r2SCAN predicts that rhombohedral In₅BAlP₇ (No. 160) has an E_f of -0.23 eV/atom.
r2SCAN predicts that tetragonal UNiGa₅ (No. 123) (remark: not the ground state; doubtful) has an E_f of -0.39 eV/atom.
r2SCAN predicts that RbKMgSnTe4 (P4222) has an E_f of -0.85 eV/atom.
PET-OMat-S (machine-learned potential) predicts that cubic Mg₂Ni (No. 225) has an E_f of 0.05 eV/atom. Experiment gives Mg2Ni (P6222) a formation enthalpy of -51.9 kJ/mol.